Q: What does DFT (r2SCAN) give for the (112) surface of DyV2Ga4 (I4/mmm)?
A: The γ_surf is 1.50 J/m2.

Task: estimate the DFT (r2SCAN) result for the (0001) surface of layered LiRhO2 (R-3m) (remark: may be polar).
Answer: γ_surf 1.97 J/m2